Ca3In (Fm-3m), under biaxial strain of -0.75% in the (111) plane | DFT (PBEsol) | cell volume per atom 30.8 Å³/atom
anticotunnite Na2S | vdW-DF-C09 | calculated lowest direct band-gap energy E_dir 2.231 eV